AgAsF6 in P-31c by r²SCAN -> volume per atom 14.1 Å³ per atom
Ca2RuSbO6 in P21/c by r²SCAN -> Vzz at the Ca nucleus -2.46 ×10²¹ V/m², calcium electric field gradient (EFG) asymmetry parameter 0.16, modulus of the calcium nuclear quadrupole coupling e²Qq/h 2.42 MHz, highest zero-field quadrupole resonance frequency of the Ca nuclei 0.518 MHz, Vzz at the Ru nucleus -17.1 ×10²¹ V/m², ruthenium electric field gradient (EFG) asymmetry parameter 0.55
MgSrBa2 in P4/mmm by r²SCAN -> Drude plasma frequency 2.65 eV, root-mean-square Fermi velocity 3.83 ×10⁵ m/s, interconnect figure of merit ρλ 28.9 ×10⁻¹⁶ Ω m², minimum plasma frequency 2.23 eV, plasma frequency along the direction where it is highest 2.83 eV, product of bulk resistivity and mean free path (ρ0λ) along the optimal axis 25.0 ×10⁻¹⁶ Ω m²
Zn2Mg4La in Cmmm by r²SCAN -> Drude plasma frequency 4.92 eV, root-mean-square Fermi velocity 6.23 ×10⁵ m/s, interconnect figure of merit ρλ 13.8 ×10⁻¹⁶ Ω m², minimum plasma frequency 4.21 eV, plasma frequency along the direction where it is highest 5.59 eV, product of bulk resistivity and mean free path (ρ0λ) along the optimal axis 10.4 ×10⁻¹⁶ Ω m²